CsCl-type MgTl; PBEsol with the coupling to phonons, with spin-orbit coupling; electronic specific heat coefficient γ including spin-orbit coupling: 3.08 mJ/(mol K²)
InPb3 (space group Pm-3m, No. 221); PBEsol with the coupling to phonons, with spin-orbit coupling; electronic specific heat coefficient γ including spin-orbit coupling: 17.82 mJ/(mol K²)